{"compound": "Pb2ZrRuO6", "space_group": "Fm-3m", "method": "PBEsol", "density of states within about 0.2 eV of the Fermi level [states/eV per atom]": 0.302, "spin polarisation near the Fermi level [%]": -78.42, "largest spin moment on one atom [μB]": 1.030}
{"compound": "InGaSe2", "space_group": "R3m", "system": "at 4 GPa", "method": "LDA", "lowest optical phonon at the zone centre (negative if imaginary) [cm⁻¹]": 51.05}
{"compound": "Ni6InBi", "space_group": "Pmm2", "method": "PET-OMat-S (machine-learned potential)", "formation energy [eV per atom]": 0.05}
{"compound": "rutile HfO2", "system": "ε_[100] = -3%, uniaxial", "method": "PBEsol", "static dielectric constant": 25.9, "experiment": "unstrained HfO2 (phase not stated): static permittivity = 25 (298 K)"}
{"compound": "ε-Ti2N", "space_group": "P42/mnm", "system": "ε_[100] = +1.5%, uniaxial", "method": "MACE-MPA-0 (machine-learned potential)", "lowest optical phonon at the zone centre (negative if imaginary) [cm⁻¹]": 95.01}
{"compound": "OsSbSe", "space_group": "P21/c", "system": "under biaxial strain of +1.6% in the (001) plane", "method": "HSE06", "theoretical band gap [eV]": 1.77}
{"compound": "InGa3S4", "space_group": "P3m1", "method": "PET-OMat-S+D3(BJ) (machine-learned potential)", "lowest optical phonon at the zone centre (negative if imaginary) [cm⁻¹]": 23.34}
{"compound": "Al4PAs2Sb", "space_group": "Pmm2", "method": "MACE-MPA-0 (machine-learned potential)", "formation energy [eV per atom]": -0.41}
{"compound": "LaYSc2O6", "space_group": "R32", "method": "SevenNet-0 (machine-learned potential)", "lowest optical phonon at the zone centre (negative if imaginary) [cm⁻¹]": -153.5}
{"compound": "Li2CrF5", "space_group": "C2/c", "method": "PBE+U", "magnetic moment [μB per atom]": 0.38}
{"compound": "Al2O2Te", "space_group": "I4/mmm", "method": "MACE-MPA-0 (machine-learned potential)", "volume [Å³ per atom]": 14.6}
{"compound": "TeSO6", "space_group": "R-3", "method": "PBEsol", "static dielectric constant": 21.5}